DFT results

Crystal; Symmetry; System; Method; Remark; Result
(100)-oriented Pt4Rh4Ru surface; I4/mmm; 16.3 Å thick; rMS-RPBEl; -; density of states within about 0.2 eV of the Fermi level 1.420 states/eV per atom
Sc6Ru5Fe; Immm; neutral Fe-on-Ru antisite (site 3 of 3), 24-atom cell, from the pure elements; DFT-LDA; doubtful: it includes the strain energy of another functional's geometry; defect formation energy 1.10 eV
dehydroxylated pyrophyllite (Al2Si4O11); P-1; two-dimensional (2D) nanosheet, 1 ML; r2SCAN+rVV10; -; ionization potential 7.27 eV
GaIn6Sb7; P1; Vac_In^0 defect (site 2 of 6), 28-atom supercell, referenced to the pure elements; HSE; doubtful: it includes the strain energy of another functional's geometry; defect formation energy 3.22 eV
Ga4SrO7; C2/c; Br_O defect (site 4 of 4), 1 out of 14; HSE; -; "calculated widest gap near the Fermi level 3.650 eV; calculated gap between filled and empty levels 0.000 eV"
GaZnCu6; P-6m2; -; r2SCAN+SOC; -; density of states within about 0.4 eV of the Fermi level 0.281 states/eV per atom
Mg3Bi2; R-3c; (0001) surface, 14.3 Å film; HSE; -; calculated smallest direct gap 0.866 eV
CuPd2Pt6; P-6m2; -; r2SCAN+rVV10; -; density of states within about 0.4 eV of the Fermi level 1.210 states/eV per atom
RhY3Si3; P-1; -; optB88-vdW; -; density of states within about 0.4 eV of the Fermi level 0.601 states/eV per atom
YGeS; P4/nmm; -; PET-OMAD-S (machine-learned potential); -; volume 20.2 Å³ per atom
Bi2CuFeO6; R3; Vac_O^0 defect (3-fold site), 40-atom supercell, referenced to the pure elements; r²SCAN; "not the ground state; doubtful"; defect formation energy 1.42 eV
(100)-oriented CuNi2Mn surface; I4/mmm; 5.4 Å thick; GGA-PBEsol; -; net moment 1.19 μB per atom
ordered Ca2AgIn0.5Ga0.5; R-3m; Si_Ga defect, 1 out of 4; optB88-vdW; doubtful: it includes the strain energy of another functional's geometry; substitution energy -0.02 eV
rock-salt cadmium sulfide; Fm-3m; Ru_Cd defect, 1 out of 27; optB88-vdW; doubtful: it includes the strain energy of another functional's geometry; substitution energy 1.17 eV
Zr3IrGa5; P31m; neutral Ir-on-Zr antisite, 27-atom cell; r²SCAN; -; density of states within about 0.4 eV of the Fermi level 0.405 states/eV per atom
Co8Nb3Ti; P3m1; Ta_Nb defect (next to 12 Co and 4 Nb), 1 out of 9; GGA-PBEsol; -; substitution energy -0.18 eV